CdSb2 [Pna2_1] / strained cells' stresses (r²SCAN+rVV10) / longitudinal (P-wave) modulus fed into AMSET: 61 GPa
HgAl2GeAs4 [I-42m], temperature: 600, bands: hse06, carriers: electrons, doping: 19 / strained cells' stresses (r²SCAN) / longitudinal (P-wave) modulus fed into AMSET: 120 GPa
AgMgBeAlTe4 [I-4], temperature: 300, carriers: holes, doping: 19 / r2SCAN / longitudinal (P-wave) modulus fed into AMSET: 74 GPa
TlCuHfS3 [Pnma] / strained cells' stresses (r²SCAN) / longitudinal (P-wave) modulus fed into AMSET: 75 GPa
Mg3Bi2 (magnesium bismuthide) [I-42d], temperature: 900, bands: hse06, carriers: holes, doping: 19 / strained cells' stresses (r²SCAN) / longitudinal (P-wave) modulus fed into AMSET: 60 GPa